Calculated properties

Formula & Space group & Method & Result \\
\hline
Y3AuO6 & P-1, No. 2 & r2SCAN & average phonon frequency of the Y atoms 189 cm-1; average phonon frequency of the Au atoms 156 cm-1; average phonon frequency of the O atoms 423 cm-1 \\
Ca3HfZr2N6 & C2/m, No. 12 & r2SCAN & average phonon frequency of the Ca atoms 248 cm-1; average phonon frequency of the Hf atoms 140 cm-1; average phonon frequency of the Zr atoms 201 cm-1; average phonon frequency of the N atoms 454 cm-1 \\
CuHg2InS4 & Pmn21, No. 31 & r2SCAN & mean vibrational frequency 167 cm-1; first-moment Debye temperature 320 K; widest phononic band gap 70 cm-1; zero-point vibrational energy (ZPVE) 31.0 meV/atom; specific heat capacity at constant volume c_V (T = 298 K) 0.262 J/g·K \\
V4SiSe4S4 & F-43m, No. 216 & r2SCAN & average phonon frequency of the V atoms 228 cm-1; average phonon frequency of the Si atoms 344 cm-1; average phonon frequency of the Se atoms 157 cm-1; average phonon frequency of the S atoms 271 cm-1 \\
MoN2 & P-6m2 & r2SCAN & average phonon frequency of the Mo atoms 308 cm-1; average phonon frequency of the N atoms 660 cm-1 \\
La2AgCuO2Te2 & P-4m2, No. 115 & r2SCAN & average phonon frequency of the Ag atoms 78 cm-1; average phonon frequency of the La atoms 126 cm-1; average phonon frequency of the Cu atoms 64 cm-1; average phonon frequency of the O atoms 344 cm-1; average phonon frequency of the Te atoms 103 cm-1 \\
Sr3P4 & Fdd2, No. 43 & r²SCAN+rVV10 & average phonon frequency of the Sr atoms 118 cm-1; average phonon frequency of the P atoms 237 cm-1 \\
CrZrSbO6 & P42nm & r²SCAN+U & average phonon frequency of the Cr atoms 304 cm-1; average phonon frequency of the Zr atoms 218 cm-1; average phonon frequency of the Sb atoms 239 cm-1; average phonon frequency of the O atoms 465 cm-1 \\
thorium titanate & C2/c, No. 15 & r2SCAN & average phonon frequency of the Th atoms 109 cm-1; average phonon frequency of the Ti atoms 313 cm-1; average phonon frequency of the O atoms 424 cm-1 \\
RbCrCl3 & P-1, No. 2 & r²SCAN+U+rVV10 & average phonon frequency of the Rb atoms 60 cm-1; average phonon frequency of the Cr atoms 183 cm-1; average phonon frequency of the Cl atoms 161 cm-1 \\
Ca2P2S6 & P21/c, No. 14 & r2SCAN & average phonon frequency of the Ca atoms 144 cm-1; average phonon frequency of the P atoms 421 cm-1; average phonon frequency of the S atoms 240 cm-1 \\
CuInTeS & I212121 & r²SCAN+rVV10 & average phonon frequency of the Cu atoms 113 cm-1; average phonon frequency of the In atoms 118 cm-1; average phonon frequency of the Te atoms 118 cm-1; average phonon frequency of the S atoms 247 cm-1 \\
GeAsS & Pnna, No. 52 & r²SCAN+rVV10 & average phonon frequency of the Ge atoms 199 cm-1; average phonon frequency of the As atoms 170 cm-1; average phonon frequency of the S atoms 244 cm-1 \\
Mg3Ni2Ga & Fd-3m, No. 227 & r2SCAN & average phonon frequency of the Mg atoms 228 cm-1; average phonon frequency of the Ni atoms 167 cm-1; average phonon frequency of the Ga atoms 168 cm-1 \\
iridium(IV) sulfide & Pnma, No. 62 & r2SCAN & average phonon frequency of the Ir atoms 159 cm-1; average phonon frequency of the S atoms 333 cm-1 \\
BaNd2CoS5 & I4/mcm, No. 140 & r2SCAN & average phonon frequency of the Ba atoms 74 cm-1; average phonon frequency of the Nd atoms 108 cm-1; average phonon frequency of the Co atoms 186 cm-1; average phonon frequency of the S atoms 214 cm-1 \\
Li2PaWO6 & P-1, No. 2 & r2SCAN & average phonon frequency of the Li atoms 363 cm-1; average phonon frequency of the Pa atoms 135 cm-1; average phonon frequency of the W atoms 174 cm-1; average phonon frequency of the O atoms 379 cm-1 \\
ordered Mg0.75Hg0.25Te & P-43m, No. 215 & r²SCAN+rVV10 & average phonon frequency of the Mg atoms 228 cm-1; average phonon frequency of the Hg atoms 58 cm-1; average phonon frequency of the Te atoms 97 cm-1 \\
LaI & P63/mmc & r²SCAN+rVV10 & average phonon frequency of the La atoms 96 cm-1; average phonon frequency of the I atoms 97 cm-1 \\
LiCu2AsS4 & I-42m & r2SCAN & average phonon frequency of the Li atoms 315 cm-1; average phonon frequency of the Cu atoms 116 cm-1; average phonon frequency of the As atoms 207 cm-1; average phonon frequency of the S atoms 250 cm-1 \\
SrHgO2 & R-3m & r2SCAN & average phonon frequency of the Sr atoms 140 cm-1; average phonon frequency of the Hg atoms 90 cm-1; average phonon frequency of the O atoms 380 cm-1 \\
Y3CuSnS7 & P63 & r2SCAN & average phonon frequency of the Y atoms 130 cm-1; average phonon frequency of the Cu atoms 138 cm-1; average phonon frequency of the Sn atoms 149 cm-1; average phonon frequency of the S atoms 242 cm-1 \\
RuSi2 & Cmce, No. 64 & r2SCAN & average phonon frequency of the Ru atoms 220 cm-1; average phonon frequency of the Si atoms 343 cm-1 \\
Cu2MnHfS4 & I-42m, No. 121 & r2SCAN & average phonon frequency of the Cu atoms 107 cm-1; average phonon frequency of the Mn atoms 158 cm-1; average phonon frequency of the Hf atoms 119 cm-1; average phonon frequency of the S atoms 264 cm-1 \\